compound, system, theory, remark, result
"acidic Ga–N hydrolysis (cluster: Ga(OH)F(H2O)-NHGa(OH)2(H2O), model for: GaN, etchant: aq. H3O⁺)", "3 further explicit waters, etchant at 1 mol/L, hydrolysis", r2SCAN-D4/SMD//B3LYP-D4, "this method missed its lab check; includes the metal's uptake of water; the metal may hold too few waters; forms with a further bridge, which can be much lower, were left out", "Gibbs free energy of the reactant complex relative to the separated reactants at 25 °C -30.1 kJ mol⁻¹; ΔGTS (relative to separated reactants, Ga-N breaking, H transfer, T = 25 °C) 43.2 kJ mol⁻¹; free energy of the product complex with respect to the isolated reactants at 25 °C -41.7 kJ mol⁻¹"
HF-induced splitting of Ti(OH)2F-OTi(OH)3 (TiO2 model cluster) at its Ti–O bond with H3O⁺ as co-reactant under aqueous conditions, "3 further explicit waters, etchant at 1 mol/L, its parts already together, a path on which the metal first binds the new group", PBE0-D3(BJ)/SMD//B3LYP-D4, "this method missed its lab check; includes the metal's uptake of water; the metal may hold too few waters; forms with a further bridge, which can be much lower, were left out", "Gibbs free energy of the reactant complex relative to the separated reactants at 25 °C -24.0 kJ mol⁻¹; Gibbs free energy difference ΔG at 25 °C of transition state 1 (Ti-F formation accompanied by H transfer) with respect to the sum of the isolated reactants 0.8 kJ mol⁻¹; Gibbs free energy of the intermediate (bond intact, new non-water ligand on the metal) relative to the separated reactants at 25 °C -62.8 kJ mol⁻¹; relative free energy of TS2 at 25 °C (Ti-O cleavage, separated reactants taken as zero) -6.5 kJ mol⁻¹; free energy of the product complex with respect to the isolated reactants at 25 °C -23.9 kJ mol⁻¹"